Computed values

Within r2SCAN+rVV10, Cu₄(SO₄)Te (P1̄) is found to have an enthalpy of formation of -0.72 eV per atom.

Within r2SCAN+rVV10, As₂TeSeS (P2₁/c) is found to have a theoretical E_g^dir of 1.52 eV and a theoretical band-gap energy (incl. SOC) of 1.21 eV.